{"formula": "HfMo₂Mn", "sg": "P1, No. 1", "xc": "DFT (r2SCAN)", "formation energy from the elements [eV per atom]": -0.07}
{"formula": "VOF", "sg": "Pnma", "xc": "r²SCAN+U", "formation energy from the elements [eV per atom]": -2.81}
{"formula": "Hf₂SiO₆", "sg": "P2/c, No. 13", "xc": "DFT (r2SCAN)", "formation energy from the elements [eV per atom]": -3.54}
{"formula": "Sr₂LaSi", "sg": "C2/c, No. 15", "xc": "DFT (r2SCAN)", "formation energy from the elements [eV per atom]": -0.38}
{"formula": "PdSb2O6", "sg": "P-31m", "xc": "DFT (r2SCAN)", "formation energy from the elements [eV per atom]": -1.22}
{"formula": "Sc4BN5", "sg": "Cc", "xc": "DFT (r2SCAN)", "formation energy from the elements [eV per atom]": -1.98}
{"formula": "Ba2YBiO6", "sg": "C2/m", "xc": "r²SCAN+rVV10", "formation energy from the elements [eV per atom]": -2.75}
{"formula": "V2CoH6", "sg": "Immm", "xc": "DFT (r2SCAN)", "formation energy from the elements [eV per atom]": -0.14}